With DD-r2SCANH, we obtain for CaBi2SnO6 in R3 a computed widest gap near the Fermi level of 4.891 eV and a computed gap between filled and empty levels of 4.891 eV. With WC, we obtain for Sr2ZnReO6 in I4/m a net magnetic moment of 0.10 μB per atom. With DFT-HSE06, we obtain for Cs₃RbBr₄F₄ in Amm2, orthorhombic a shear modulus (Hill average) of 6.42 GPa, a Young's modulus (Hill average) of 17.10 GPa, an energy of mixing from RbBrF and CsBrF in the I4/mmm structure of 4.100 meV/atom, a Poisson's ratio (Hill average) of 0.332, a longitudinal speed of sound in a polycrystal of 2.540 km/s and a transverse speed of sound in a polycrystal of 1.275 km/s. With DFT-r2SCAN, we obtain for the (10-10) surface of Pd2Au3CuSn6 in P-3m1 (3.6 Å film) a density of states within about 0.2 eV of the Fermi level of 0.594 states/eV per atom. Calculations on the (110) surface of RuCoGa₂ in Fm3̄m, cubic (4.1 Å thick film) with DFT-HSE06 yield a density of states within about 0.2 eV of the Fermi level of 0.268 states/eV per atom, a spin polarisation near the Fermi level of -13.05 % and a largest spin moment on one atom of 2.018 μB. Calculations on Sc₂Zn in I4/mmm, tetragonal with DFT-PBEsol yield a bulk modulus of 70 GPa. With DFT-r2SCAN, we obtain for BaSrPBr in R3m a formation energy of -1.88 eV per atom. With MS-PBEl, we obtain for S substituting for C (site 2 of 2) in TiMoC in R3m (1 in 8) a density of states within about 0.4 eV of the Fermi level of 0.688 states/eV per atom.